DFT results

| compound | case | theory | remark | result |
|---|---|---|---|---|
| cobalt at the Σ5 [001](310) symmetrical tilt grain boundary in fcc copper | on Cu sites, solute coverage 4.95 atoms/nm² | LDA | - | magnetic moment of the Co solute 1.50 μB |
| amorphous Ga-Zn-O with Ga:Zn = 1:5 | Zn atom (bonded to 4 O; 3.95 Å from the defect) at interstitial H (charge -1; as a hydroxyl; nearest metals Ga at 2.4 Å, Zn at 2.5 Å, Zn at 2.5 Å, Zn at 2.6 Å and Zn at 3.0 Å) | HSE06 on r2SCAN geometries | such values missed their lab check; a learned potential made the glass; it may ionize in a larger cell; metals trap two of the electrons, and in HSE06 such forms are almost never as stable as charge +1; includes a lasting rearrangement of the glass | quadrupole coupling C_Q of ⁶⁷Zn -9.8 MHz |